formula; space group; functional; result
NbMo2VS8; P-6m2; r2SCAN; "density of states within about 0.4 eV of the Fermi energy 0.198 states/eV per atom; spin polarisation near the Fermi level -31.09 %; maximum atom-resolved spin moment 0.987 Bohr magnetons"
AgGaTe2; I4/mcm, no. 140; PBEsol; density of states within about 0.4 eV of the Fermi energy 0.289 states/eV per atom